Calculated properties

otherwise H-covered Ge(001)-2×1, reaction Ge2H6(g) → GeH3* + GeH3* (dissociative adsorption; GeH3 goes to the Ge atom and GeH3 to the Ga atom) at the two atoms of one dimer (bare Ge and bare Ga), 2.56 nm² cell
functional: HSE06-D3(BJ)//r²SCAN+rVV10 with a ωB97M-V cluster correction
remark: not checked against measurements
pre-reaction adsorption energy, negative when bound: -0.66 eV

Sr-Mo co-doped m-HfO₂ (P21/c), 6.25 cat% Sr and 6.25 cat% Mo, fully relaxed Hf₂₈Sr₂Mo₂O₆₄ supercell, one special quasi-random structure
functional: HSE06 on r²SCAN+rVV10 geometries
remark: not checked against measurements
calculated band gap (counting any defect levels): 2.98 eV

amorphous In-Zn oxide (In:Zn = 2:1), O atom (bonded to 3 In and 1 Zn; 3.24 Å from the defect) at interstitial H (charge -1; as H on metal; nearest metals In at 1.9 Å, In at 2.0 Å, Zn at 2.9 Å, In at 3.1 Å and In at 3.1 Å)
functional: r²SCAN
remark: such values missed their lab check; a learned potential made the glass; usually not the lowest form at this charge
¹⁷O C_Q: 2.55 MHz
EFG asymmetry parameter η: 0.55

*MoI₄ → *MoI₃ + *I on Mo(110) predosed with oxygen to 10.7 atoms nm⁻², periodic surface cell of 1.12 square nanometres
functional: rev-vdW-DF2
remark: the layer has a lower arrangement that the search missed; the saddle has no imaginary mode on a rigid slab; the layer rearranges into a higher form than its reference, and a lower one may exist
Mo-I separation at the saddle point for the dissociating bond: 3.66 Å
net Bader charge of the adsorbate at the transition state: 0.19 e
zero-point vibrational energy correction to the forward reaction barrier: -0.01 eV

SiO₂(101) (α-cristobalite, 4.9 Cl nm⁻²), surface Si atom (bonded to 3 O, and to O of the adsorbate; 2.4 Å below the adsorbate-free surface's top heavy atom) beside reacted O3 (turned into ClO3 (with Cl from the slab, on Si)), coverage = 0.61/nm2
functional: PBEsol ΔSCF on r²SCAN+rVV10 geometries
remark: its lab check passed, but had no case like this; other products may be lower
Si 2p3/2 binding energy (referenced to the vacuum level of the adsorbate-free surface, calibrated to one measured line): 108.69 eV
Si 2p3/2 core-level shift with respect to the substrate line: -0.09 eV

hydroxyl-terminated bixbyite In₂O₃(111) with 3.4 bridging OH groups per square nanometer, surface O atom (bonded to 2 H and In; donating an H bond to Cl, donating an H bond to O; 0.6 Å above the adsorbate-free surface's top heavy atom) beside reacted HCl (split into Cl (on In) and H (on O)), coverage = 0.56/nm2
functional: r²SCAN on r²SCAN+rVV10 geometries
remark: other products may be lower
Bader atomic charge q(O) in the electronic ground state: -1.30 e
atoms-in-molecules (AIM) charge on O with the core vacancy present and its charge counted: -0.88 e

tantalum [Im3̄m], random substitution of tantalum by silver, 3.0 for every 100 atomic sites of the perfect crystal
functional: LDA on PBEsol geometries
g(EF), electronic density of states per atom at the Fermi level: 1.1 states/(eV atom)

amorphous 1:3:2 indium-gallium-zinc oxide, O atom (bonded to 1 In, 1 Ga and 1 Zn at 1.88 to 2.08 Å), quenched structure 8, no defects
functional: r²SCAN with semicore states
remark: such values missed their lab check; a learned potential made the glass
¹⁷O C_Q: 2.89 MHz

an intermediate of the gas-phase protolysis ScCp3 + N2H4 → Sc(NH2NH)Cp2 + CpH, singlet, whose only reacting bonds are the old H-N and the new Sc-N
functional: ωB97X-D3(BJ)
molar entropy at 298 K and 1 bar referenced to the isolated reactants: -149.4 J/(mol K)
carbon–hydrogen interatomic distance (shorter additional reactant–reactant bond): 2.07 Å
Mayer bond order of the shorter additional C-H bond between the two reactants: 0.12
C–H bond length for the longer additional bond between the two reactants: 2.09 Å
C-H Mayer bond index for the longer of the additional bonds between the reactant fragments: 0.16
Hirshfeld fragment charge (first reactant): -0.27 e

amorphous Ga-Zn oxide (Ga:Zn = 5:1), O atom (bonded to 3 Ga; 3.66 Å from the defect) at an O vacancy holding two H (charge 0; as two H on metals; the missing O was bonded to 3 Ga; nearest metals Ga at 1.7 Å, Ga at 1.9 Å, Ga at 2.1 Å, Zn at 2.9 Å and Ga at 3.0 Å)
functional: r²SCAN
remark: not checked against measurements; a learned potential made the glass; with the core hole its sign may differ
initial-state oxygen 1s core-electron binding energy minus its mean value in the film without defects: 0.05 eV
O 1s binding energy shift in the initial-state approximation, relative to the same atom without the defect: -0.23 eV

ordered Hf₀.₅Zr₀.₅O₂ [Pc], point defect S_O, 2Hf+1Zr-coordinated O site (mean 2.11 Å), net spin polarization 1 μB in the +3 charge state and 0 μB in the +2 charge state, +3 state taken in its metastable configuration
functional: HISS
remark: one charge is never the lowest (negative U); the host also self-traps holes; such values missed their lab check
vertical photoionization energy for hole emission from charge state +3: 2.35 eV

β-phase Si₃N₄ (101̄0) surface functionalized with NH₂ at 4.5 groups/nm² and NH at 4.5 groups/nm², etch step (*N)3SiF + HCl(g) → (*N)2SiClF + *NH (HCl breaking the Si-N back bond), lateral cell size: 1.32 nm²
functional: transition-state theory on rev-vdW-DF2//r²SCAN+rVV10
remark: r2SCAN+rVV10 missed its lab check on barriers; a higher saddle may lie on the way; a proton is already shared or passed in the adsorbed state
log10 of the rate constant in s⁻¹ for reaction from the adsorbed state at 25 °C: -21.9
log10 of the rate constant in s⁻¹ for reaction from the adsorbed state at 250 °C: -7.1
log10 of the rate constant in s⁻¹ for reaction from the adsorbed state at 600 °C: 0.8

HCHO* → HCO* + H* over the clean Al-terminated D023-ZrAl₃(110) surface
functional: optB88-vdW//rev-vdW-DF2
remark: not checked against measurements
reaction energy with each species adsorbed separately: 0.40 eV

amorphous In-Zn-O with In:Zn = 5:1, O atom (bonded to 3 In; 2.41 Å from the defect) at interstitial H (charge -1; as a hydroxyl; nearest metals In at 2.6 Å, In at 3.0 Å, In at 3.0 Å, In at 3.3 Å and In at 3.3 Å)
functional: r²SCAN
remark: not checked against measurements; a learned potential made the glass; the structure isn't a minimum in HSE06; it may ionize in a larger cell; metals trap two of the electrons, and in HSE06 such forms are almost never as stable as charge +1; includes a lasting rearrangement of the glass; without the cell's charged background, about 0.2 eV higher per unit of positive charge; with the core hole its sign may differ
initial-state oxygen 1s core-electron binding energy minus its mean value in the film without defects: 0.16 eV
O 1s binding energy shift in the initial-state approximation, relative to the same atom without the defect: 0.34 eV

corundum (alumina), point defect As_O, spin magnetic moments of 1 and 0 μB in charge states +4 and +3, respectively
functional: HISS
remark: it has rearranged away from the named sites; an unsure charge correction; such values missed their lab check
energy released on relaxing charge state +4 from the equilibrium geometry of charge state +3 to its own: 1.72 eV
HR factor, q = +4, starting at the q = +3 geometry: 35
effective phonon energy at charge +4, +4/+3 configuration coordinate: 42 meV
energy released on relaxing charge state +3 from the equilibrium geometry of charge state +4 to its own: 1.74 eV
HR factor, q = +3, starting at the q = +4 geometry: 29
effective phonon energy at charge +3, +4/+3 configuration coordinate: 52 meV

ordered Ga₀.₈₇₅Al₀.₁₂₅As [F4̄3m], point defect Cu_Ga, chemically ordered alloy, 4a site, 4 As neighbors, mean bond length 2.46 Å
functional: HSE
remark: this charge state isn't settled
r_min(Cu–As), charge state q = +1: 2.35 Å
Cu off-site displacement, q = +1: 0.01 Å

gaseous WF6(NHMe2), name: (dimethylamine)hexafluorotungsten
functional: G0W0@ωB97X-D3(BJ)//ωB97X-D3(BJ)
remark: not checked against measurements
binding energy of occupied level 25, counted from the highest, with levels of like energy grouped: 37.0 eV

an extra Rh atom in amorphous TiSi2O6, mean over cells' lowest sites
functional: PBEsol on r²SCAN geometries
remark: not checked against measurements; a learned potential made the glass
E(2+/3+) - E_VBM: 0.86 eV
E(-/0) - E_VBM: 2.67 eV

titanium disilicide [Fddd], freestanding 0.87 nm thick membrane with (111) surface orientation, made, axes labelled so that a is shortest and c longest, 14-layer slab, both surfaces Si-terminated, cut plane 0.28 Å above the next Si layer, 4.4 F atoms/nm² in an ordered overlayer on the upper surface, T = 300 K, transport along [11̄0]
functional: r²SCAN
remark: not checked against measurements
ballistic conductance per width G/W at -0.2 eV relative to the Fermi level: 3.62 G₀/nm
ballistic conductance per width G/W at -0.1 eV relative to the Fermi level: 3.90 G₀/nm
ballistic conductance per width G/W at +0.1 eV relative to the Fermi level: 3.74 G₀/nm
ballistic conductance per width G/W at +0.2 eV relative to the Fermi level: 2.95 G₀/nm

scandium trialuminide [Pm3̄m], Cd diffusing by the vacancy mechanism, substituting for Al, as a complex with a vacant Al site
functional: r²SCAN
remark: not checked against measurements; activation energies built on it missed their lab check
activation energy for migration in three dimensions: 1.08 eV
peak energy of the highest impurity–vacancy exchange step, measured from the most strongly bound impurity–vacancy pair: 0.85 eV

Pmc21 MgZnO₂ doped with 2.6×10^21 cm^-3 Ce on Zn sites (12.5% substitution), atomically ordered alloy, neutral dopants on a regular lattice, r2SCAN cell of the dopant-free crystal, SOC off
functional: r²SCAN
remark: the same calculation in HSE06 missed its lab check; the band is ill-defined, so it's taken as rigid; dopant states pin the Fermi level, so the carrier count is an estimate
Fermi energy EF above the valence-band maximum (VBM): 4.228 eV
energy upshift ΔE of the fundamental absorption edge: 1.592 eV

gallium arsenide, Be_Ga–As_Ga center, ground-state structure at each charge state q
functional: DD-r²SCAN
min eig(Pij), elastic dipole tensor, q = -1, EF − E_VBM = 0 (positive for expansion): -1.9 eV
intermediate principal value of the elastic dipole tensor (positive = expansive) for charge state -1, Fermi level at the VBM: -1.4 eV
highest principal component of the elastic dipole tensor, P_max (charge state -1, Fermi level at the valence band maximum, positive for expansion of the host): 1.0 eV

a shorted capacitor of polar (Pca21) Hf0.5Zr0.5O2 (001) between W(110) electrodes, 8 cation planes thick, ordered alloy, bcc W strained to fit the film, abrupt single-domain model, polarization counted from cubic fluorite, with Mg in place of all the outermost cations and 1 O removed for each outermost cation at its top interface
functional: LDA on r²SCAN+rVV10 geometries
remark: not checked against measurements
ΔΦBn (mean of top and bottom interfaces, up minus down polarization): -0.30 eV
energy per unit area for upward polarization relative to downward: -0.38 J m⁻²

amorphous In-Ga-O with In:Ga = 1:2, O atom (bonded to 1 In and 2 Ga at 1.83 to 2.12 Å) (the lower in coupling of 2 such), quenched structure 3, no defects
functional: r²SCAN with semicore states
remark: such values missed their lab check; a learned potential made the glass
¹⁷O C_Q: 4.44 MHz

transition state of the gas-phase reaction MoH2Cp2 + Si(CH3)(OSiH3)3 → MoH2(CH3)Cp + Si(OSiH3)3(cyclo[CHCHCHCHCH]), singlet path, step 1 of 2; second reactant: a molecular model of a methyl; surface modeled: a low-k organosilicate
functional: ωB97X-D3(BJ)
Mo–C distance (bond broken in the reaction): 2.16 Å
Mayer bond order (MBO) of the Mo–C bond cleaved during the reaction: 2.23
Si–C distance (bond broken in the reaction): 2.03 Å
Mayer bond order (MBO) of the Si–C bond cleaved during the reaction: 0.66
r(Mo–C) for the bond made in the reaction: 2.40 Å
MBO(Mo–C) for the bond formed during the reaction: 0.50

reaction in which OH⁻, accompanied by N(CH₃)₄⁺, splits the Si–N bond of the silicon nitride model fragment Si(NH₂)(OH)₂-NHSiH₃ in an aqueous medium, 1 M pre-complexed etchant, +3 explicit H2O, associative route
functional: ωB97M-V/SMD//B3LYP-D4
remark: this method missed its lab check; probably overstates the barrier, as another protonated group would leave first; ωB97M-V's Si-N barriers are far below those from measured etch rates
overall free-energy barrier ΔG‡ (25 °C, largest climb from the reactants or any earlier minimum): 64.5 kJ/mol
per-bond log10 TST rate (rate in s⁻¹) for 1 M preassociated etchant at T = 25 °C: 1.5

TiN [Fm-3m], cleavage through a sheet of interstitial O in the (100) plane, 2.79 O per nm² or 1 per 4 primitive cells of the plane, neutral cell, cut between atomic planes 2.12 Å apart, with Ti and N outermost on both sides
functional: r²SCAN
decohesion stress at 0.25 Å opening without atomic relaxation: 15.1 GPa
decohesion stress at 0.45 Å opening without atomic relaxation: 18.0 GPa
decohesion stress at 0.5 Å opening without atomic relaxation: 18.2 GPa
decohesion stress at 0.65 Å opening without atomic relaxation: 17.4 GPa
decohesion stress at 0.9 Å opening without atomic relaxation: 14.6 GPa
decohesion stress at 1.4 Å opening without atomic relaxation: 8.25 GPa

HBr on clean Re(0001), molecular adsorbate, areal density 0.95 nm⁻²
functional: r²SCAN+rVV10
remark: at best metastable, as a reacted form is lower in r2SCAN+rVV10
net Bader charge of the adsorbate: 0.04 e
ΔΦ: -0.54 eV

gas-phase product complex Re(CH₃N(CH₃)NH)F₅·HF from the protonolysis ReF₆ + (CH₃)₂NNH₂, total electron spin 1/2
functional: PW6B95-D3(BJ)//ωB97X-D3(BJ)
remark: not checked against measurements; strong spin-orbit coupling is left out
enthalpy minus the summed enthalpies of the isolated reactants, all at 298 K: -140.7 kJ/mol

AlTiN₂ [I4₁/amd], point defect Feᵢ, chemically ordered alloy
functional: RPBE on r²SCAN geometries
local magnetic moment on Fe: 0.27 μB

amorphous In-Ga-Zn oxide (In:Ga:Zn = 2:3:1), In atom (with a share of the trapped electrons; neighbours O at 2.11, 2.17 and 2.20 Å; nearest metal In at 2.98 Å; 2.42 Å from the defect) at interstitial H (charge -1; as a hydroxyl; nearest metals Zn at 2.2 Å, In at 2.4 Å, In at 2.6 Å, In at 2.8 Å and Ga at 3.3 Å)
functional: LAK on r²SCAN geometries
remark: such values missed their lab check, which had only other elements; a learned potential made the glass; metals trap two of the electrons, and in HSE06 such forms are almost never as stable as charge +1
nuclear quadrupole interaction constant C_Q(¹¹⁵In): -364 MHz
EFG asymmetry parameter η: 0.27

CCCHCHCC* dissociation into CCHCHCC* and C* on Ir(100)
functional: rev-vdW-DF2
C–C separation in the transition state of the bond undergoing scission: 2.22 Å
magnitude of the imaginary frequency at the transition state in the rigid-slab approximation: 396 1/cm
net Bader charge of the adsorbate at the transition state: -1.08 e
zero-point vibrational energy correction to the forward reaction barrier: -0.05 eV